Ti$_2$Hf$_3$Ge$_3$ (P6$_3$/mcm, No. 193) by r2SCAN meta-GGA → shear modulus 91 GPa, modulus of elasticity 224 GPa
Cs2CuNbSe4 (Fddd) by HSE06 with spin-orbit coupling → offset of the lowest direct bandgap above the fundamental bandgap (HSE06 hybrid functional with spin–orbit interaction) 0.39 eV, SOC-induced band gap narrowing (HSE06) 0.05 eV
AuCs$_4$(010) surface (Cmmm, No. 65) by r2SCAN+rVV10 → work function φ 1.93 eV
Tb$_3$PSe$_2$(010) surface (Immm, No. 71) by the study of adsorption in HSE06+D4 (starting from r2SCAN's structures) → HSE06+D4 adsorption energy of hydrogen 0.20 eV
Cu3SbS4 (Pmn21) by r2SCAN+rVV10 → shear modulus 31 GPa, modulus of elasticity 82 GPa
NbRuSr$_2$O$_6$ (P4/mbm, No. 127) by r2SCAN meta-GGA → theoretical band-gap energy 0.00 eV
Sr$_5$B$_4$TeO$_{14}$ (P4/mnc, No. 128) by an estimate of Ce³⁺'s light (r2SCAN+U ΔSCF and a learned potential's force constants, scaled to measurement) → predicted energy of the 5d–4f luminescence of Ce³⁺ 2.57 eV
V$_2$BiYO$_8$ (I$\bar{4}$m2, No. 119) by the study of doping limits (r2SCAN, against HSE06's band edges) → CBM energy minus n-type Fermi-level pinning energy 0.40 eV
Al$_2$Ir$_3$Ti$_3$(0001) surface (R3m, No. 160) by RPBE → RPBE-calculated hydrogen adsorption energy ΔE_H* -0.36 eV
β1-potassium hexafluorouranate(IV) by r2SCAN+rVV10 → shear modulus 25 GPa, modulus of elasticity 66 GPa
Sm$_{2}$SnI$_{2}$ (R$\bar{3}$m) by r2SCAN+rVV10 → volume 36.4 Å³/atom
Zn$_2$MgS$_3$ (Cmc2$_1$, No. 36) by r2SCAN meta-GGA → clamped-ion permittivity ε$_∞$ computed with the r2SCAN functional 4.76